First-principles data

compound; case; theory; remark; result
(100) silicon with a 2×1 dimer reconstruction and every dimer atom singly H-terminated; etch step (*Si)2(*SiH)Si• + CH3F(g) → (*Si)2(*SiH)SiF + CH3(g) (the dangling bond taking F from CH3F), 1.18 nm² cell; HSE06-D3(BJ)//r2SCAN+rVV10 with a CCSD(T) cluster correction; not checked against measurements; "energy of adsorption before reaction (negative = favourable) -0.20 eV; net energy change from isolated reactants to isolated products -0.99 eV; ΔE (separated reactants → adsorbed products) -1.12 eV; desorption energy of the gas-phase product 0.13 eV"
(101) face of α-cristobalite (SiO2) bearing 4.9 single silanols (≡Si–OH) per square nanometre; "reaction O-SiCl3* + H2O2 → O-SiCl2(OOH)* + HCl (co-reactant's ligand exchange; following O-H* + SiCl4 → O-SiCl3* + HCl; the grafted Si is bonded to one O of the surface), 1.63 nm² cell"; rev-vdW-DF2//r2SCAN+rVV10; not checked against measurements; "pre-reaction adsorption energy (negative = energetically favorable) -0.62 eV; net energy change from isolated reactants to isolated products -0.03 eV; reaction energy from separated reactants to separated products at the most favorable site found -0.31 eV; energy of the adsorbed products relative to the separated reactants, prior to desorption -0.49 eV; gaseous product desorption energy 0.46 eV"